Ag3Cd in Pm-3m, on the lattice of Ag3In by DFT-r2SCAN (remark: without LO-TO splitting) -> maximum zone-center phonon frequency (no LO-TO splitting) 142 cm⁻¹
CsNaPdH2 in I4mm, +1.5% biaxial strain in the (001) plane by r2SCAN+D3(BJ)-ATM (remark: without LO-TO splitting) -> maximum zone-center phonon frequency (no LO-TO splitting) 1775 cm⁻¹
ordered CsSbS0.5TeSe0.5 in P1 by DFT-PBEsol (remark: without LO-TO splitting) -> maximum zone-center phonon frequency (no LO-TO splitting) 331 cm⁻¹
ZrNi2P2 in I4/mmm, -0.5% biaxial strain in the (100) plane by DFT-PBEsol (remark: without LO-TO splitting) -> maximum zone-center phonon frequency (no LO-TO splitting) 460 cm⁻¹
CoSn2 in Fm-3m, -0.5% biaxial strain in the (001) plane by DFT-HSE06 (remark: without LO-TO splitting) -> maximum zone-center phonon frequency (no LO-TO splitting) 198 cm⁻¹
YbHgSn in P63mc by MACE-MPA-0 (machine-learned potential) (remark: without LO-TO splitting) -> maximum zone-center phonon frequency (no LO-TO splitting) 133 cm⁻¹
Ba2Co2Zn in R-3m by DFT-PBEsol (remark: without LO-TO splitting) -> maximum zone-center phonon frequency (no LO-TO splitting) 269 cm⁻¹
LiNaMoO4 in I-4 by r2SCAN+D3(BJ) (remark: without LO-TO splitting) -> maximum zone-center phonon frequency (no LO-TO splitting) 915 cm⁻¹
Ag5Sn in P-62m, +1% biaxial strain in the (0001) plane by DFT-r2SCAN (remark: without LO-TO splitting) -> maximum zone-center phonon frequency (no LO-TO splitting) 154 cm⁻¹
RbPbSbCl6 in P312 by DFT-PBEsol (remark: without LO-TO splitting) -> maximum zone-center phonon frequency (no LO-TO splitting) 240 cm⁻¹
Y3Zn2Si in P4/mmm by GAM (remark: without LO-TO splitting) -> maximum zone-center phonon frequency (no LO-TO splitting) 270 cm⁻¹
Ag2ZnSiS3Se in Cm by DFT-r2SCAN (remark: without LO-TO splitting) -> maximum zone-center phonon frequency (no LO-TO splitting) 500 cm⁻¹
NaLi2BiCl6 in R3 by DFT-r2SCAN (remark: without LO-TO splitting) -> maximum zone-center phonon frequency (no LO-TO splitting) 272 cm⁻¹
Ba2RuRhPb2 in P-4m2 by PET-MAD-S 1.6 (machine-learned potential) (remark: without LO-TO splitting) -> maximum zone-center phonon frequency (no LO-TO splitting) 150 cm⁻¹
Ba4H4At3Br in I4mm by DFT-r2SCAN (remark: without LO-TO splitting) -> maximum zone-center phonon frequency (no LO-TO splitting) 877 cm⁻¹
MnP-type WP in Pnma, +1% biaxial strain in the (010) plane by PET-OMat-S (machine-learned potential) (remark: without LO-TO splitting) -> maximum zone-center phonon frequency (no LO-TO splitting) 397 cm⁻¹
La3CuSnSe7 in P63, -3% uniaxial strain along [11-20] by PET-MAD-S 1.6+D3(BJ) (machine-learned potential) (remark: doubtful; without LO-TO splitting) -> maximum zone-center phonon frequency (no LO-TO splitting) 251 cm⁻¹
SrAl2Te4 in I422, -0.75% biaxial strain in the (001) plane by DFT-r2SCAN (remark: without LO-TO splitting) -> maximum zone-center phonon frequency (no LO-TO splitting) 352 cm⁻¹
Sc2TiGeC in P4/mmm by DFT-HSE06 (remark: without LO-TO splitting) -> maximum zone-center phonon frequency (no LO-TO splitting) 624 cm⁻¹
Sr4BeCdP2As2 in Pm by DFT-r2SCAN (remark: without LO-TO splitting) -> maximum zone-center phonon frequency (no LO-TO splitting) 628 cm⁻¹
ordered Cd0.5Hg0.5S0.5Se0.5 in P3m1 by DFT-r2SCAN (remark: without LO-TO splitting) -> maximum zone-center phonon frequency (no LO-TO splitting) 282 cm⁻¹
HgF2 in Pnma, +2% uniaxial strain along [100] by DFT-PBEsol (remark: without LO-TO splitting) -> maximum zone-center phonon frequency (no LO-TO splitting) 370 cm⁻¹
CaIn2S3O in Cm, on the lattice of CaBi2S3O by DFT-r2SCAN (remark: without LO-TO splitting) -> maximum zone-center phonon frequency (no LO-TO splitting) 410 cm⁻¹
CoPtSi2 in Pmc21 by PET-OMat-S (machine-learned potential) (remark: without LO-TO splitting) -> maximum zone-center phonon frequency (no LO-TO splitting) 408 cm⁻¹